Computed values

Cu3Ga2(SeO3)6 (P21/c), (010) surface plane, outermost layer half a layer of O, subsurface Se (out of Se2O), O, O (out of 4 O), 2 Ga (out of CuGa2) and 4 O, from the bulk band edges
functional: HSE06 hybrid DFT
ionisation energy: 8.03 eV

PrI2Cl (Cmcm)
functional: r2SCAN+rVV10
mean atomic volume: 35.4 A^3/atom